At the a mean-field microkinetic model on r2SCAN+rVV10//rev-vdW-DF2 (worse than guessing on published processes) level, thermal ALD of Mo on Mo(110) from MoBr4, then B2H6 (doses: 10 Pa for 2 s then 100 Pa for 10 s, with 5 s purges) (remark: this model missed its lab check; self-limited growth, with solid MoB2 favoured) shows a net Mo loading per cycle at T = 300 °C of 1.9 atoms/nm².